Simulation summary

HSE06 run on intermetallic Ba4CuZn (P4/mmm), (110) slab, 11.3 Å thin film (remark: doubtful: it includes the strain energy of another functional's geometry) finished: surface energy per unit area = 0.3 J m-2
HSE06 run on ordered In0.4Ga0.6P (I-4m2), neutral phosphorus-site vacancy (next to 4 Ga), 30 atoms per supercell finished: calculated width of the largest electronic gap close to EF = 1.008 eV, calculated E_LUMO − E_HOMO = 0.000 eV; vs expt.: In0.4Ga0.6P (alloy, F-43m): band gap 1.85 eV (approximate, 30-35 nm film made by In ion implantation into GaP(111) and annealing)
HISS run on tantalum telluride (Ta3Te4) (P63/m), (0001) slab, 5.3 Å thin film finished: workfunction = 4.5 eV
SevenNet-0+D3(BJ) (machine-learned potential) run on BaYNO (Pca21) finished: incompressibility = 67 GPa
PBEsol run on intermetallic Zr2VCo3 (R-3m), neutral vanadium-site vacancy, 24 atoms per supercell finished: average nearest-neighbor outward relaxation at the defect site = 0.011 Å, maximum host-atom displacement = 0.050 Å
r2SCAN+rVV10 run on nickel phosphide (Ni3P) (Cmcm) finished: average DOS within approximately ±0.2 eV of the Fermi level = 0.405 states/eV per atom
HSE06 run on BaLaAgS3 (P21/m), (010) surface, 4.2 Å film finished: calculated Eg^dir = 3.133 eV
r2SCAN+rVV10 run on Sr3CaFe4O12 (Amm2), neutral Sr vacancy (site 3 of 3), 40-atom cell finished: average DOS within approximately ±0.4 eV of the Fermi level = 0.204 states/eV per atom, spin polarisation of the electronic states near the Fermi level = -5.55 %, largest single-site spin moment (m_max) = 3.172 Bohr magnetons
PBEsol+DMFT run on Ti2W2CrMoCo10 (Imm2) finished: largest paramagnetic-state d-shell local moment at long times = 1.424 Bohr magnetons, largest unscreened (instantaneous) d-shell local moment = 2.367 Bohr magnetons
r2SCAN run on intermetallic MgPd2In (P4/mmm) finished: average DOS within approximately ±0.4 eV of the Fermi level = 0.374 states/eV per atom, isotropic shear modulus μ (Hill approximation) = 31.17 GPa, Young's modulus (Voigt–Reuss–Hill average) = 86.25 GPa, ν (Hill average) = 0.384, longitudinal sound speed in the polycrystalline material = 4.335 km s⁻¹, transverse elastic wave velocity in the polycrystal = 1.884 km s⁻¹
OFR2 run on A15 Mo3Ge, copper replacing germanium, on 1 of 8 sublattice sites (remark: doubtful: it includes the strain energy of another functional's geometry) finished: ΔE_sub = 0.7 eV
HSE06 run on intermetallic TiRuRhZn (P4mm), (110) slab, 8.6 Å thin film (remark: doubtful: it includes the strain energy of another functional's geometry) finished: surface energy per unit area = 2.3 J m-2
SG4 run on MgCu4In (F-43m), Zn substituting for In, 1 in 4 finished: ΔE_sub = 0.5 eV
r2SCAN-L run on Mg2Pt9Ga (P4/mmm), neutral Pt vacancy (site 4 of 4), 24-atom cell finished: average DOS within approximately ±0.4 eV of the Fermi level = 0.701 states/eV per atom
r2SCAN run on ordered Mg0.375Cd0.25Zn0.375S (Pm), selenium replacing sulfur (site 6 of 8), on 1 of 16 sublattice sites finished: cell length a = 6.902 Å, lattice parameter b = 3.980 Å, c-axis lattice parameter = 13.03 Å, mean distance between the dopant and its 4 nearest neighbours = 2.499 Å, ΔV_atom/V_atom = 0.935 %
HSE06 run on iron cobalt nitride (Fe3CoN4) (P-43m) finished: average DOS within approximately ±0.4 eV of the Fermi level = 0.247 states/eV per atom
r2SCAN run on intermetallic Sr2Zn3Al5 (P-4m2), neutral aluminum-on-zinc antisite defect (4-fold site), 30 atoms per supercell, pure elements as reference finished: E_f = -0.3 eV
PBEsol run on intermetallic SrPd4Bi2 (P42/mnm) finished: elastic stiffness c33 = 162.7 GPa, elastic stiffness c44 = 37.80 GPa, ν (Hill average) = 0.367, longitudinal sound speed in the polycrystalline material = 3.588 km s⁻¹, transverse elastic wave velocity in the polycrystal = 1.645 km s⁻¹, θD from the mean sound velocity = 200.8 K
SevenNet-l3i5 (machine-learned potential) run on TiNb3CN3 (Pm-3m), neutral carbon-site vacancy, 32 atoms per supercell, pure elements as reference finished: E_f = -0.7 eV
PBEsol run on Ga2Al2NP3 (Cm), (010) slab, 9.1 Å thin film finished: surface energy per unit area = 0.8 J m-2
r2SCAN+rVV10 run on Nb4GeSe8 (P-1) finished: average DOS within approximately ±0.4 eV of the Fermi level = 0.490 states/eV per atom
r2SCAN run on Ga2Al3N4P (R3m), neutral aluminum-site vacancy (site 2 of 3), 30 atoms per supercell, pure elements as reference finished: E_f = 0.6 eV
MS-PBEl run on VPd12Ag3 (P4/mmm), neutral Pd vacancy (site 2 of 5), 32-atom cell finished: average DOS within approximately ±0.4 eV of the Fermi level = 0.940 states/eV per atom
AM05 run on WZ InP, tellurium replacing indium, on 1 of 24 sublattice sites finished: net spin magnetization integrated over the cell = 0.992 Bohr magnetons, largest single-site spin moment (m_max) = 0.207 Bohr magnetons